Calculated properties

compound; symmetry; case; functional; result
AgAl(SeO4)2; C2/m; -; DFT-r2SCAN; "ρ 4.49 g/cc; E_compound − E_competing phases 0 meV/atom; crystal binding energy relative to isolated atoms 4.02 eV/atom"
KBaNbSe4; P21/m; non-spin-polarized; DFT-PBE; "ρ 3.87 g/cc; crystal binding energy relative to isolated atoms 4.19 eV/atom"